1. V₅NbMg₁₀O₁₆ (Cm): r²SCAN+U density 4.53 g/cm3, E_hull (compound itself excluded from the hull) 73 meV per atom
2. V₂MgCuO₆ (P1̄): r²SCAN+U (remark: the magnetic order is undecided) net magnetization 0.10 μ_B/atom
3. SrBr₂ (P4₂/mnm), (100) slab: r2SCAN (remark: perhaps lowered by a distortion) E_surf 0.24 J/m2
4. Mn₈Ti₃Sc (R3m): PBEsol density 6.95 g/cm3, E_hull (compound itself excluded from the hull) 22 meV per atom, DOS(EF) 1.22 per eV per atom
5. Fe6InRh5O18 (P-31m): r²SCAN+U K0 209 GPa
6. Fe₄NaSb₁₂ (Cm): r2SCAN mean atomic volume 24.2 Å^3/atom
7. MgCrC₂O₆ (P2₁/c): r²SCAN+U+rVV10 max. atomic moment 3.13 μ_B, magnetization 0.00 T, ferromagnetic stabilization energy relative to the lowest competing magnetic order -8 meV per magnetic atom
8. VPt (P4/mmm): r2SCAN formation energy per atom -0.64 eV atom⁻¹
9. CaIn2TiO6 (Pc): PET-MAD, harmonic, on a structure that the potential relaxed and DFT didn't lowest Γ-point optical phonon frequency from a machine-learned potential (negative if imaginary) 39 cm-1, maximum phonon frequency at Γ from a machine-learned interatomic potential (no NAC) 791 cm-1, minimum phonon frequency over cell-doubling q-points with a machine-learned interatomic potential (negative values denote imaginary frequencies) 19 cm-1, largest imaginary phonon frequency from a machine-learning potential (given as negative, 0 if none) 0 cm-1, maximum phonon frequency (machine-learning potential) 810 cm-1, average vibrational frequency calculated with a machine-learned force field 341 cm-1
10. Fe₅B₁₂N₁₂S₅ (C2/m), (001) slab: r2SCAN E_vac − E_VBM 4.83 eV
11. Sc₂YGe (Pnma), spin-paired calculation: r2SCAN mean atomic volume 24.2 Å^3/atom
12. CuZn2FeO4 (P-3m1): r2SCAN density 5.59 g/cm3, E_hull (compound itself excluded from the hull) 48 meV per atom, cohesive energy Ec 4.25 eV atom⁻¹
13. BaCuGaP2 (P21/c): r2SCAN density 5.19 g/cm3, E_hull (compound itself excluded from the hull) 54 meV per atom, cohesive energy Ec 3.81 eV atom⁻¹
14. SnCuOF₇ (P1̄): r²SCAN+rVV10 max. atomic moment 1.11 μ_B, magnetization 0.00 T, ferromagnetic stabilization energy relative to the lowest competing magnetic order -20 meV per magnetic atom
15. La3NbS5 (C2/m): r²SCAN+rVV10 net magnetization 0.00 μ_B/atom
16. Cd₄Hg₂Tl₂Te₇ (Cm): r²SCAN+rVV10 mean atomic volume 34.2 Å^3/atom